r2SCAN predicts that Nb3V2W3 in Cmmm has a density of states N(E) averaged over approximately E$_{F}$ ± 0.4 eV of 1.041 states/eV per atom, a Hill shear modulus of 44.50 GPa, a VRH-averaged elastic modulus E of 125.3 GPa, a ΔE$_{mix}$ vs. Cmmm V$_{5}$W$_{3}$ and Cmmm Nb$_{5}$W$_{3}$ of 27.80 meV atom⁻¹, a Poisson's ratio (Voigt–Reuss–Hill average) of 0.407 and an aggregate compressional wave velocity V$_{P}$ of 4.857 km/s.

PBEsol gives Sn substituting for Mg (site 2 of 3) in Mg7In in P-6m2 (4.76% Sn) a density of states N(E) averaged over approximately E$_{F}$ ± 0.4 eV of 0.420 states/eV per atom.

PET-OMAD-S (machine-learned potential) gives wurtzite-stannite ZnAg2GeS4 a lowest optical-branch frequency at the BZ center (negative for an imaginary mode) of 34.82 cm^-1.

HSE06 predicts that Cs2AgCuO4 in Amm2 has a unit-cell edge length a of 5.695 Å, a lattice parameter b of 5.296 Å, a length of lattice vector c of 12.42 Å, a crystal density of 4.443 g/cm³, an average nearest-neighbor distance ⟨d$_{NN}$⟩ of 2.126 Å and a separation of the closest pair of atoms of 1.823 Å.

PBEsol gives a (101) film of Sr6Sb3O2 (about 15 Å thick (on the ordered crystal's own axes)) a density of states N(E) averaged over approximately E$_{F}$ ± 0.2 eV of 0.596 states/eV per atom.

DD-RSH-CAM gives Zn2In3AlO8 in R-3m a calculated widest band gap in the vicinity of the Fermi level of 4.732 eV and a calculated ε(lowest unoccupied) − ε(highest occupied) of 4.732 eV.

HSE06 gives Zr$_{2}$NiAu$_{3}$Al$_{2}$ in No. 156 a density of states N(E) averaged over approximately E$_{F}$ ± 0.4 eV of 0.362 states/eV per atom.

PBEsol predicts that the (11-20) face of MgCdSTe in No. 160 (8.6 Å film) has an EA of 3.83 eV.

optB88-vdW predicts that SrZnIn2Sn in I4mm (remark: doubtful: it includes the strain energy of another functional's geometry) has a heat of formation of -0.29 eV atom⁻¹.

OFR2 gives Pt$_{2}$In$_{3}$ in No. 164 a density of states N(E) averaged over approximately E$_{F}$ ± 0.4 eV of 0.252 states/eV per atom.

LDA predicts that the (110) surface of HfPd4Zn5 in P4/mmm (8.7 Å film) has a density of states N(E) averaged over approximately E$_{F}$ ± 0.2 eV of 0.491 states/eV per atom.

MACE-MPA-0 (machine-learned potential) predicts that the neutral Cr vacancy (V$_\text{Cr}$) in CrAg$_{3}$S$_{4}$ in No. 121 (32-atom cell, from the pure elements) has an E$_{f}$ of 4.52 eV.